Calculated properties

Compound, Space group, System, Theory, Remark, Result
cassiterite (stannic oxide), -, "Ni dopant on a Sn site, net spin moment: 0 μB for charge 0, 1 μB for charge -1, metastable defect configuration for charge -1", HISS, this method missed its lab check, (0/1-) thermodynamic transition level above the valence band edge 1.52 eV; (0/1-) thermodynamic transition level below the conduction band edge 2.53 eV
corundum (aluminium oxide), -, "Te dopant on an O site, net spin moment: 1 μB for charge +3, 0 μB for charge +2, metastable defect configuration for charge +2", DFT-r2SCAN, one charge is never the lowest (negative U); this method missed its lab check, (3+/2+) thermodynamic transition level above the valence band edge 2.82 eV; (3+/2+) thermodynamic transition level below the conduction band edge 4.34 eV
bixbyite indium sesquioxide, -, "Rh dopant on an In site, 6-coordinate In site, mean In–O bond length 2.18 Å, spin-only moments 2 μB (charge +2) and 1 μB (charge +1)", HISS, the host itself traps this carrier about as well; this method missed its lab check, (2+/1+) thermodynamic transition level above the valence band edge 0.60 eV; (2+/1+) thermodynamic transition level below the conduction band edge 2.95 eV
in-layer H interstitial in free-standing GaS monolayer, -, -, DFT-HSE06, such values missed their lab check, (1+/1-) thermodynamic transition level above the valence band edge 1.92 eV; (1+/1-) thermodynamic transition level below the conduction band edge 1.32 eV; (+1/-1) transition level referenced to vacuum -4.86 eV
Se-substitutional As in freestanding ML 1T-HfSe2, -, -, rev-vdW-DF2, depends on the cell's size; one charge is never the lowest in HSE06 (negative U); such values missed their lab check, (1+/0) thermodynamic transition level above the valence band edge -0.52 eV; (1+/0) thermodynamic transition level below the conduction band edge 1.09 eV; (+1/0) transition level referenced to vacuum -6.21 eV
ferroelectric LiNbO3, R3c, interstitial F, G0W0 from r²SCAN + r²SCAN relaxation energies, a lower state may be missing; the guest may have taken a host atom's site; the host's gap is unsure; the carriers probably lie mostly on the host's atoms; not converged with the cell's size; not checked against measurements, (2+/1+) thermodynamic transition level above the valence band edge 1.29 eV
carbon (C), Fd-3m, "Be–vacancy pair, μ_tot(q = +1) = 1 μB, μ_tot(q = 0) = 0 μB", DD-r²SCAN, -, (1+/0) thermodynamic transition level above the valence band edge 0.12 eV; (1+/0) thermodynamic transition level below the conduction band edge 5.46 eV
aluminum nitride (AlN), -, "O dopant on a N site neighboring the H interstitial, net spin moment: 0 μB for charge +2, 1 μB for charge +1, metastable defect configuration for charge +2", DD-r²SCAN, one charge is never the lowest (negative U); the pair isn't bound at some charges, (2+/1+) thermodynamic transition level above the valence band edge 3.82 eV; (2+/1+) thermodynamic transition level below the conduction band edge 2.83 eV
ZnTe, F-43m, Sc on Zn's site, DD-RSH-CAM, "spin-orbit coupling matters here, and is left out; less sure for a partly filled d or f shell; this method missed its lab check", (1+/0) thermodynamic transition level above the valence band edge 1.98 eV; (1+/0) thermodynamic transition level below the conduction band edge 0.83 eV; (0/1-) thermodynamic transition level above the valence band edge 2.54 eV; (0/1-) thermodynamic transition level below the conduction band edge 0.27 eV
gallium(III) phosphide (GaP), -, "Pd dopant on a Ga site, μ_tot(q = -1) = 2 μB, μ_tot(q = -2) = 1 μB", DFT-HSE06, the spin is unsure, (1-/2-) thermodynamic transition level above the valence band edge 1.42 eV; (1-/2-) thermodynamic transition level below the conduction band edge 0.84 eV
one additional In atom in an amorphous SiOₓ network with x = 1.75, -, "lowest-energy site per supercell, averaged over supercells", r²SCAN+rVV10 on r²SCAN geometries, "not checked against measurements; the glass is a bond-switching model; a charge between them is left out, as it didn't stay on the guest", (3+/1+) thermodynamic transition level above the valence band edge 0.06 eV
added silver atom in amorphous SiO2 of normal density made by bond switching, -, "lowest-energy site per supercell, averaged over supercells", r²SCAN+rVV10 on r²SCAN geometries, not checked against measurements; the glass is a bond-switching model, (1+/0) thermodynamic transition level above the valence band edge 4.21 eV; (0/1-) thermodynamic transition level above the valence band edge 4.63 eV
zirconium orthosilicate (ZrSiO4), I4_1/amd, Au interstitial, DD-RSH-CAM, "a lower state may be missing; spin-orbit coupling matters here, and is left out; the carriers may be the host's own; less sure for a partly filled d or f shell; a charge may not be stable; this method missed its lab check", (4+/3+) thermodynamic transition level above the valence band edge 0.83 eV; (4+/3+) thermodynamic transition level below the conduction band edge 7.17 eV
zinc(II) oxide (ZnO), -, "Au dopant on a Zn site, lowest-energy configuration for each charge state", DFT-HSE06, not checked against measurements, (1+/0) thermodynamic transition level above the valence band edge 1.05 eV; pressure coefficient of the energy separation from the VBM up to the (+1/0) level -31 meV/GPa; linear pressure coefficient of E_CBM − ε(+1/0) 47 meV/GPa
Ga3AlP4, P-43m, "Pt on Al's site, an ordered alloy", G0W0 from r²SCAN + r²SCAN relaxation energies, "spin-orbit coupling matters here, and is left out; less sure for a partly filled d or f shell; a charge may not be stable; not converged with the cell's size; not checked against measurements", (2-/3-) thermodynamic transition level above the valence band edge 2.35 eV
ordered Mg0.5Zn0.5O, Pmc2_1, "Ru dopant on a Mg site, ordered alloy", r²SCAN with HSE06 band edges, less sure for a partly filled d or f shell; the host's gap may be too narrow, (2+/1+) thermodynamic transition level above the valence band edge 1.70 eV; (2+/1+) thermodynamic transition level below the conduction band edge 2.16 eV; (1+/0) thermodynamic transition level above the valence band edge 2.94 eV; (1+/0) thermodynamic transition level below the conduction band edge 0.92 eV